First-principles data

| Compound | Space group | System | Theory | Remark | Result |
|---|---|---|---|---|---|
| silver sulfite (Ag2SO3) | P21/c | Na_{Ag} defect, Wyckoff position 4e at (0.07, 0.02, 0.2) | HSE06 | further charges may be stable | transition level above valence band (0/-2) 3.06 eV; transition level below conduction band (0/-2) 0.45 eV |
| thallium(III) fluoride (TlF3) | Pnma | (100) surface, top layer F, then 2 F, Tl and F | r2SCAN | - | filled surface states above valence top 0.51 eV; tensile surface stress averaged over directions 0.3 N/m |
| Cu2CdGeSe2S2 | Fmm2 | (010) surface, ending in half a plane of Cu over Se, from the bulk band edges | r2SCAN | - | electron affinity 4.9 eV |
| Al7S10 (11-20) surface | R32 | top layer 2 S, then 2 Al and, on the other side, top layer S, then 2 S | r2SCAN | - | mean surface energy 0.30 J/m²; filled surface states above valence top 0.17 eV; empty surface states below conduction bottom 0.84 eV; mean tensile surface stress averaged over directions -0.2 N/m |
| Cd4Te3Se | Pmm2 | F on Se's site, in the growth that favours it most | r2SCAN+rVV10 with HSE06 band edges | - | formation energy with Fermi level in mid gap 1.02 eV |
| DyPSe3S | P-1 | Br_{Se} defect, 2i site at (0.43, 0.26, 0.38) | r2SCAN+rVV10 with HSE06 band edges | - | zero phonon line (hole capture at charge 0) 1.17 eV; relaxation energy (hole capture at charge 0) 0.66 eV; mean phonon energy (hole capture at charge 0) 16 meV; lower bound on the Huang Rhys factor (hole capture at charge 0) 40.6; classical barrier to nonradiative capture (hole capture at charge 0) 0.10 eV; emission peak if radiative (hole capture at charge 0) 0.51 eV |
| Y(BH4)3 | Fm-3c | Ge on B's site, in equilibrium with the phases into which the crystal would decompose | r2SCAN with HSE06 band edges | - | formation energy with Fermi level in mid gap 1.85 eV |
| aluminum molybdate (Al2Mo3O12) | Pbcn | (100) surface, top layer O, then O and MoO, from the bulk band edges | HSE06 | - | electron affinity 4.3 eV |
| Cr4InMnS8 (110) surface | F-43m | top layer a half layer of S, then Cr, a half layer of S and MnInCr2S4 | r2SCAN | - | outer atoms move out from slab middle (S) -0.11 Å |
| LaOS | Cmce | C on O's site | HSE06 | further charges may be stable | transition level above valence band (0/-1) 0.81 eV; transition level below conduction band (0/-1) 1.69 eV; transition level above valence band (-1/-2) 1.43 eV; transition level below conduction band (-1/-2) 1.07 eV |
| BaSi7P10 | P1 | Al_{Si} defect, lattice site 1a (0.49 0.64 0.52), growth environment most favourable for its incorporation | r2SCAN with HSE06 band edges | further charges may be stable | formation energy with Fermi level in mid gap 0.54 eV |
| Tb4Sb3 | I-43d | dilute Mn solute | r2SCAN+rVV10 | it replaces Sb; with a chemical potential of -2.51 eV for the replaced atom | heat of solution from its element 0.75 eV |